Sc5Ga3O12 [#146] by PBE => VRH shear modulus G 73.35 GPa, polycrystalline Young's modulus (Hill) 192.8 GPa, largest normal-mode wavenumber at the simulation cell's Brillouin-zone center 656.4 cm^-1, ΔH_mix relative to Sc2O3 (R-3c) and Ga2O3 (R-3c) 26.79 meV atom⁻¹
Li4Zn4AsP3 [#215] by PBEsol (remark: doubtful) => total (electronic + ionic) dielectric constant 15.8